Within rev-vdW-DF2, the band of the C-H stretch of CH2 bonded to C and N (the 2nd highest in wavenumber of 3 such; one mode per cell) at the reacting site after the step O-H* + SiMe3(NC4H8) → O-SiMe2(NC4H8)* + CH4 on amorphous SiO2 with 4.1 OH per nm² (1.5 nm² cell) (remark: one small patch, and a learned potential made the glass; the product may have lower forms) is found to have a mean length of the stretching bonds of 1.104 Å.